Calculations on BaCuSe$_3$Y (Pnma) with HSE yield a calculated band gap E$_g$ of 1.62 eV.
With r²SCAN, we obtain for B$_8$BeMg (Pmn2$_1$) a calculated band gap E$_g$ of 0.00 eV.
Calculations on BO$_4$V (I$\bar{4}$) with HSE yield a calculated band gap E$_g$ of 4.54 eV.
With r2SCANh, we obtain for TlCuZn10S12 (Cm) a calculated band gap E$_g$ of 1.31 eV.
With HSE, we obtain for Al$_3$F$_{11}$H$_4$Rb$_6$ (Pmmm) a calculated band gap E$_g$ of 5.02 eV.
With G0W0 with spin-orbit coupling, we obtain for BeGeLi$_2$S$_4$ (I$\bar{4}$) a calculated band gap E$_g$ of 4.67 eV.
Calculations on Al$_2$CuN$_4$P (Pmc2$_1$) with an optimally tuned hybrid with spin-orbit coupling yield a calculated band gap E$_g$ of 4.28 eV.
Calculations on As$_2$Ba$_2$Cd (Pnma) with DD-RSH-CAM with spin-orbit coupling yield a calculated band gap E$_g$ of 1.00 eV.
Calculations on Ba$_3$Ca$_3$CuSb$_2$ (P$\bar{6}$2m) with r²SCAN yield a calculated band gap E$_g$ of 0.00 eV.
Calculations on GaIn$_3$S$_2$Se$_4$ (I4$_1$/amd) with r2SCAN+rVV10 yield a calculated band gap E$_g$ of 0.94 eV.
With HSE, we obtain for Li2ZnF4 (Cmmm) a calculated band gap E$_g$ of 7.73 eV.
With r²SCAN, we obtain for HoO$_4$Pa (R$\bar{3}$m) (remark: 4f levels left out) a calculated band gap E$_g$ of 3.59 eV.
With DD-r2SCANH, we obtain for β-NaLiSO4 (P31c) a calculated band gap E$_g$ of 10.66 eV.
Calculations on Hf11N15 (C2/m) with r²SCAN yield a calculated band gap E$_g$ of 0.00 eV.
With r2SCAN+D4, we obtain for dialuminum tritelluride (C2/m) a calculated band gap E$_g$ of 1.56 eV. Experimentally, Al2Te3 (hexagonal, P63mc) has a band gap of 2.3 eV.
Calculations on Fe$_{11}$KO$_{17}$ (P6$_3$/mmc) with r2SCAN+U yield a calculated band gap E$_g$ of 2.04 eV.
With r2SCAN+rVV10, we obtain for AlNO$_6$Si$_2$Sr$_2$ (P$\bar{4}$2$_1$m) a calculated band gap E$_g$ of 4.51 eV.
Calculations on AsS$_3$Sc$_3$ (I4$_1$32) with HSE yield a calculated band gap E$_g$ of 0.77 eV.
Calculations on LiO$_3$Pa (Cmcm) with HSE yield a calculated band gap E$_g$ of 4.25 eV.
Calculations on Ca$_3$Mg$_3$O$_{12}$Te$_2$ (Ia$\bar{3}$d) with HSE yield a calculated band gap E$_g$ of 5.07 eV.
Calculations on Bi$_2$MoO$_9$TiZn (Cm) with HSE yield a calculated band gap E$_g$ of 2.67 eV.
With HSE06 with spin-orbit coupling, we obtain for Bi4MgO8 (P-1) a calculated band gap E$_g$ of 1.68 eV.
With r²SCAN, we obtain for PdZrTe2 (P3m1) a calculated band gap E$_g$ of 0.20 eV.
With HSE, we obtain for CGdLi$_{15}$O$_7$ (Cm) a calculated band gap E$_g$ of 2.84 eV.